| Compound | Symmetry | Method | Remark | ΔH_mix relative to RbNa2TaSe4 (I-42m) and RbK2TaSe4 (I-42m) [meV atom⁻¹] |
|---|---|---|---|---|
| tetragonal TaNaKRbSe4 | I-4, no. 82 | N12 | doubtful: the cell and its end members may not have kept one structure | -2.502 |